AlGaFe14 (space group Cmmm) by r2SCAN meta-GGA => Vzz(Ga) 2.42 ×10²¹ V/m², (Vxx − Vyy)/Vzz at the Ga site 0.52, absolute value of eQV_zz/h at the gallium nucleus 10.0 MHz, maximum gallium nuclear quadrupole resonance (NQR) frequency 5.23 MHz, Vzz(Al) 1.21 ×10²¹ V/m², (Vxx − Vyy)/Vzz at the Al site 0.36
Ga8Ag4La (space group I4/mmm) by r2SCAN meta-GGA => mean atoms-in-molecules (AIM) basin volume for La 22.9 Å3, mean atoms-in-molecules (AIM) basin volume for Ag 18.7 Å3, mean atoms-in-molecules (AIM) basin volume for Ga 17.8 Å3